Simulation summary

Crystal & Symmetry & System & Method & Remark & Result \\
\hline
amorphous Al$_{2}$O$_{3}$ film surface carrying 7.2 fluorine atoms per nm² & - & ligand transfer F* + Zn(C2H5)2 → C2H5* + ZnF(C2H5), which hands C2H5 to a top Al atom (originally bonded to 2 O and 2 F), lateral cell area of 1.11 nm² & RPBE//r2SCAN+rVV10 & not checked against measurements; one patch of a glass that a learned potential made; the surface is metastable, as it has a lower form & energy of the lowest-energy bound state located relative to the separated reactants -0.11 eV; energy change from the most tightly bound state found to the separated products 0.81 eV \\
ferroelectric orthorhombic HfO$_{2}$ & - & O vacancy next to a substitutional La impurity at the Hf site, charge 0, spin 1/2, on the O site with 3 Hf at a mean 2.10 Å, about C1 symmetry, nucleus: O with 4 Hf at 2.09 to 2.32 Å, 2.2 Å from the atom with the most spin & PBEsol on HSE06 geometries & the electron may be partly the host's own & ¹⁷O Fermi contact term -15.4 MHz; anisotropic ¹⁷O hyperfine coupling constant b (A∥ = a + 2b) -5.05 MHz; electric quadrupole interaction constant eQV_zz/h of O-17 -0.89 MHz; Voronoi spin population of the atom 0.081 electrons \\
diamond (110) (H-terminated apart from the reacting site) & - & reaction PH3(g) → PH2* + H* (dissociative adsorption) at two bonded surface atoms (bare C and bare C), 1.07 nm² slab cell & r2SCAN+rVV10 & - & interatomic distance of the newly created P-C bond in the reaction product 1.94 Å; interatomic distance of the newly created H-C bond in the reaction product 1.09 Å \\
Si3N4 on the polar faces of Al0.25Ga0.75N & - & Ga atom (bonded to 3 N at 2.01 to 2.03 Å; 1.8 Å from the defect's centre; 5.8 Å into the Al0.25Ga0.75N from the interface at the metal face (0001) of Al0.25Ga0.75N) at an N vacancy (charge 0; spin moment 1 μB; 5.8 Å into the Al0.25Ga0.75N from the interface at the N face (000-1) of Al0.25Ga0.75N) in a stack & HSE06 & one small model of the interface & ground-state IAO charge of Ga 0.48 e \\
beta-Si$_{3}$N$_{4}$ (0001) surface, 6.0 NH$_{2}$/nm² + 6.0 NH/nm² & - & reaction N-H* + Ir(acac)3 → N-Ir(acac)2* + Hacac (first ligand exchange), 1.50 nm² slab cell & RPBE//r2SCAN+rVV10 & r2SCAN+rVV10 missed its lab check on barriers; a structure isn't fully relaxed & transition-state energy relative to the separated reactants 3.03 eV \\
HfSi$_{2}$ & Cmcm, No. 63 & free-standing (001) slab, 0.73 nm thick,, 4-layer slab at 300 K, current in the [1-10] direction & RPBE on rescaled r2SCAN geometries & not checked against measurements & ballistic Landauer conductance per unit width at μ − E$_{F}$ = -0.2 eV 4.64 G₀/nm; ballistic Landauer conductance per unit width at μ − E$_{F}$ = -0.1 eV 4.97 G₀/nm; ballistic Landauer conductance per unit width at μ − E$_{F}$ = +0.1 eV 4.34 G₀/nm; ballistic Landauer conductance per unit width at μ − E$_{F}$ = +0.2 eV 3.98 G₀/nm \\
3C-SiC & - & substitutional Co impurity at the Si site, spin state with total moment 1 μB for defect charge 0 and 2 μB for defect charge -1, metastable form of the defect at charge -1 & HSE06 & - & transition level ε(0/−) measured from the VBM 1.38 eV; transition level ε(0/−) measured down from the CBM 0.85 eV \\
gaseous YCp2(SiH3)⁻ & - & doublet, anion of: bis(cyclopentadienyl)(silyl)yttrium & ωB97X-D3(BJ) & - & ZPVE 5.188 eV \\